Computed values

Ti2IrGa3 (P63/mmc), (10-10) surface by the study of adsorption in HSE06 (starting from r2SCAN's structures) => Cl adsorption energy (HSE06) -2.018 eV
Mo2C (molybdenum hemicarbide) (Pbcn), (121) facet by the study of adsorption in HSE06 (starting from r2SCAN's structures) => Cl adsorption energy (HSE06) -2.03 eV